Computed values

r2SCAN+rVV10 gives the reaction Si2H6(g) → SiH3* + SiH3* (dissociative adsorption) at two neighbouring atoms of a step's edge (bare Si and bare Si) on otherwise hydrogen-terminated Si(001) 2x1 surface with non-rebonded SB-type steps (4.73 nm² simulation cell) (remark: this method missed its lab check on barriers; a spin crossing wasn't calculated; its electronic state is in doubt) an Ea (relative to the adsorbed state) of 0.72 eV, a ΔE‡ measured from the infinitely separated reactants of 0.34 eV, a reverse barrier of 2.76 eV and an overall activation energy, largest rise from any state to a later one of 0.72 eV.

HSE06-D3(BJ)//r2SCAN+rVV10 with a ωB97M-V cluster correction gives the etch step (*Ge)2GeCl2 → the surface without it + GeCl2(g) (GeCl2 leaving; once the site has reacted with 1 Cl2) on Cl-terminated Si0.5Ge0.5(100)-(2×1) surface with one Cl per dimer atom (at a site where one Ge atom starts bonded to Cl at 2.14, Cl at 2.25, Ge at 2.43, Ge at 2.53 Å, 1.22 nm² cell) (remark: r2SCAN+rVV10 missed its lab check on barriers; a lower path may exist; includes the strain of a crowded layer; one random arrangement of the alloy) a transition-state energy relative to the initial state of the path of 1.05 eV, a reverse barrier from an intermediate of 1.06 eV and a max_(i<j) (Ej − Ei) along the reaction path, including desorption of 1.05 eV.

HSE06-D3(BJ)//r2SCAN+rVV10 gives the reaction O-H* + O-Zr(NEtMe)3* → (O)2Zr(NEtMe)2* + HNEtMe (later ligand exchange; following O-H* + Zr(NEtMe)4 → O-Zr(NEtMe)3* + HNEtMe; the grafted Zr is bonded to one O of the surface) on amorphous SiO2 with an areal OH density of 4.1 groups/nm² (1.45 nm² simulation cell) (remark: r2SCAN+rVV10 missed its lab check on barriers; may be largely strain; one patch of a glass that a learned potential made) an energy barrier of 0.21 eV, an activation energy of the reverse reaction starting from the adsorbed products of 0.88 eV and a ΔE‡_overall, largest rise from any state to a subsequent one, desorption step included of 0.61 eV.

optB88-vdW//r2SCAN+rVV10 predicts that the reaction O-H* + BuCN → O-(BuCN·H)* (BuCN = pentanenitrile) on amorphous HfO2 with 6.7 OH per nm² (1.19 nm² cell) (remark: r2SCAN+rVV10 missed its lab check on barriers; one patch of a glass that a learned potential made) has an activation energy Ea referenced to the adsorbed state of 1.45 eV and a transition-state level, with the zero of energy at the separated reactants of 0.25 eV.

HSE06-D3(BJ)//r2SCAN+rVV10 with a ωB97M-V cluster correction gives the etch step (*N)2(*NH)SiF + PF5(g) → (*N)2SiF2···*NH(PF4) (PF5 adding across the Si-N back bond (to *NH)) on β-Si3N4(0001) with NH2 and NH coverages of 6.0 and 6.0 nm⁻² (lateral cell size: 1.50 nm²) (remark: r2SCAN+rVV10 missed its lab check on barriers; a higher saddle may lie on the way; other bonds change too; the saddle covers only a later part of the step) a forward barrier from the adsorbed state of 4.43 eV, a transition-state energy minus the sum of the isolated reactant energies of 3.95 eV and an overall activation energy (maximum energy increase from any state to any subsequent state) of 4.43 eV.

rev-vdW-DF2//r2SCAN+rVV10 gives the etch step (*Ge)GeCl3 → *GeCl + GeCl2(g) (GeCl2 leaving; once the site has reacted with 2 Cl2) on Ge(100)-(2×1), with one Cl on each dimer atom (1.28 nm² cell) (remark: r2SCAN+rVV10 missed its lab check on barriers; includes the strain of a crowded layer) a reaction barrier of 0.28 eV and an Ea,rev (from the adsorbed products) of 0.52 eV.

ωB97M-V//r2SCAN+rVV10 predicts that the reaction NH3(g) + CH3* → NH2* + CH4(g) (exchange with a surface group; the molecule's H atom bonds to the surface group's C atom, and the rest of the molecule stays on the surface) at a surface Ga atom on otherwise uncovered (10-10) GaN at a lateral lattice strain of −3.0% (H on an adjacent N, 1.24 nm² surface cell) (remark: not checked against measurements) has an Ea (relative to the adsorbed state) of 1.75 eV, a ΔE‡ measured from the infinitely separated reactants of 0.01 eV and an activation energy of the reverse reaction starting from the adsorbed products of 1.03 eV.

r2SCAN+rVV10 gives the reaction Al-O + HF → Al-F + H-O of one molecule with one Al-O bond in vitreous Al2O3 (for the bond with the lowest-energy transition state found) (remark: barely checked against measurements; a learned potential made the glass; probably about 0.2 eV too low, to judge by coupled cluster on molecules; the search is unsure in glasses with a metal; the molecule may have easier ways to react; includes the molecule's move from another atom, where it may react more easily) an activation energy relative to the molecule's lowest-energy state next to the bond of 0.05 eV.